Simulation summary

| Compound | System | Functional | Remark | Excess-N formation energy E$_f$ relative to the stoichiometric interface (μ$_N$ from N$_2$ at 0 K, uncorrected) [eV per N added] |
|---|---|---|---|---|
| short-circuited TiN(111)/Hf$_{0.5}$Zr$_{0.5}$O$_2$(001)/TiN(111) capacitor with a polar Pca2_1 film and Ti-terminated electrodes | single-domain ordered alloy with 8 cation layers, abrupt contacts to rock-salt TiN strained to the film's lattice, zero of polarization at cubic fluorite, polarized toward the top contact, where 1/2 N is added per outermost cation | LDA on r²SCAN+rVV10 geometries | not checked against measurements; the reference film became distorted at an interface; includes any change in the interface's reconstruction | -3.88 |
| wurtzite-phase Al$_{0.67}$Sc$_{0.33}$N(0001) layer between two platinum (111) contacts held at the same potential | 8 cation planes thick, ordered alloy with zigzag chains of the rarer cation, fcc Pt strained to fit the film, abrupt single-domain model, with 2/3 N added for each outermost cation at its top interface, polarized toward the top interface | spin-polarized r²SCAN+rVV10 on geometries relaxed without spin | not checked against measurements; includes any change in the interface's reconstruction | 0.54 |
| zero-bias MIM junction of FE Hf$_{0.5}$Zr$_{0.5}$O$_2$(001) (Pca2_1) with W(110) on both sides | single-domain ordered alloy film of 8 cation planes, atomically sharp contacts to bcc tungsten strained to match it, P with respect to cubic fluorite, 1/2 additional nitrogen per outermost cation at the upper contact, polarized toward that contact | PBEsol with a finer k-mesh on r²SCAN+rVV10 geometries | not checked against measurements; includes any change in the interface's reconstruction | -2.13 |